Calculated properties

r²SCAN predicts that orthorhombic VCr₂C₂ [Cmcm, No. 63] (spin-restricted) has a formation energy from the elements of -0.12 eV/atom.

r²SCAN gives tetragonal HfVCN [P4/nmm, No. 129] a formation energy from the elements of -1.19 eV/atom.

GGA-PBE gives tetragonal Mn₂Rh₂Ir [I4/mmm, No. 139] a formation energy from the elements of -0.22 eV/atom.

r²SCAN predicts that tetragonal Ni₂Be₂Si [I4/mmm, No. 139] has a formation energy from the elements of -0.38 eV/atom.

r2SCAN+rVV10 gives Rb2TlScBr6 [Fm-3m] a formation energy from the elements of -1.74 eV/atom.

r²SCAN gives trigonal Sc₂Ti₂B₅C [P3m1, No. 156] a formation energy from the elements of -0.93 eV/atom.

r2SCAN+rVV10 gives monoclinic Cs₃FeS₅ [C2/c, No. 15] a formation energy from the elements of -1.01 eV/atom.

r²SCAN predicts that tetragonal ordered Fe₃Ge₀.₅Si₀.₅ [P4/mmm, No. 123] has a formation energy from the elements of -0.05 eV/atom.

r²SCAN predicts that tetragonal Rh₃CuBe₂ [P4/mmm, No. 123] has a formation energy from the elements of -0.38 eV/atom.

r²SCAN gives cubic CoBe [Pm3̄m, No. 221] (spin-restricted) a formation energy from the elements of -0.17 eV/atom.

r²SCAN gives tetragonal Ca₂IrH₅ [P4/nmm, No. 129] a formation energy from the elements of -0.72 eV/atom.

In experiments on CaAl2Si2O8 (anorthite, P-1), the formation enthalpy is -1009.3 kcal/mol (298 K). r²SCAN gives tetragonal CAS2 (CaAl₂Si₂O₈) [P4₂nm, No. 102] a formation energy from the elements of -3.21 eV/atom.